1. bare (110) face of In0.5Ga0.5As, surface As atom (bonded to 2 Ga and In, and to Ga of the adsorbate; 0.4 Å below the adsorbate-free surface's top heavy atom) beside reacted GaMe3 (split into C2H6Ga (on As) and CH3 (on Ga)), coverage 0.69 per nm²: PBEsol ΔSCF on r²SCAN+rVV10 geometries (remark: its lab check passed, but had no case like this; the alloy is an ordered stand-in; other products may be lower) As 3d5/2 binding energy shift relative to the substrate peak 0.18 eV